crystal	symmetry	system	observed	method	remark	result
Hg$_{12}$Zn$_6$TeS$_{11}$Se$_6$	Cm, No. 8	-	-	HSE	-	computed max. energy gap near E$_F$ 0.754 eV; computed HOMO-LUMO energy gap ΔE$_{HL}$ 0.754 eV
Pb3Sn2Se5	Immm	(010) surface, 9.1 Å film	-	r2SCAN+rVV10	-	computed band-gap energy 0.7 eV
wurtzite gallium(III) phosphide	-	Rh$_\text{Ga}$, 1/18 substitution	-	PBEsol+DMFT	-	highest long-lived on-site d-electron moment in the paramagnetic (PM) phase 0.188 μB; maximum instantaneous local moment of a d shell 1.157 μB
Hf2Zr2TiN5	I4mm	(110) surface, 9.0 Å film	-	PET-OMat-S (machine-learned potential)	-	surface energy γ 1.1 J m-2
ZnIn2	Fm-3m	-	-	LDA	doubtful	DOS within ~0.4 eV of E$_F$ 0.328 states/eV per atom
PbTiO3	C2/m	-	-	HSE	-	computed min. direct gap 3.962 eV
rutile-type ruthenium(IV) oxide	-	Zr$_\text{Ru}$, 1/8 substitution	-	r²SCAN	-	length of lattice vector a 4.550 Å; unit cell dimension c 3.105 Å; ⟨d$_{NN}$⟩ (dopant site, 6-fold coordination) 2.075 Å; relative change in mean atomic volume 3.082 %
Fe$_6$PdNi$_5$(0 1 0) slab	Cmmm, No. 65	15.9 Å thick	-	r²SCAN	-	E$_{vac}$ − E$_F$ 4.5 eV
Rh$_2$In$_2$Sn(10$\bar{1}$0) slab	P$\bar{3}$m1, No. 164	11.5 Å thick	-	LDA	-	E$_{vac}$ − E$_F$ 4.7 eV
Mg$_2$Ir$_5$B$_2$Ge	P4/mbm, No. 127	-	-	r²SCAN	-	length of lattice vector a 9.404 Å; unit cell dimension c 2.922 Å
uranium arsenide (UAs)	Fm$\bar{3}$m, No. 225	-	ordered moment 2.2 μB (NaCl type, for U, low-temperature f1A magnetic phase, neutron diffraction)	PBEsol+SOC	-	DOS within ~0.4 eV of E$_F$ 2.588 states/eV per atom; max. atomic spin moment m$_s$ 1.577 μB; maximum absolute m$_{orb}$ over all atomic sites 2.415 μB
Si7CGe6	R3	neutral F interstitial, 28-atom cell	-	SOGGA	doubtful	net spin magnetisation per cell 0.108 μB; max. atomic spin moment m$_s$ 0.008 μB
MgSnZn$_2$O$_4$	Pmm2, No. 25	V$_\text{O}^{×}$ (next to 1 Mg, 1 Sn and 2 Zn), cell size N$_{atoms}$ = 32	-	r2SCAN+D3(BJ)	-	average outward breathing displacement of the defect's nearest neighbours -0.154 Å; displacement d$_{max}$ of the most displaced host atom 0.340 Å
BaMnFeAs2	I-4m2	(100) surface, 7.9 Å film	-	GGA-PBEsol	doubtful	magnetic moment 0.6 μB per atom
RuCoNiCu$_2$Al$_5$	Amm2, No. 38	-	-	HSE	-	magnetic moment 0.1 μB per atom
VPt$_4$(1 0 1) slab	I4/m, No. 87	9.8 Å thick	-	WC	-	DOS within ~0.2 eV of E$_F$ 1.092 states/eV per atom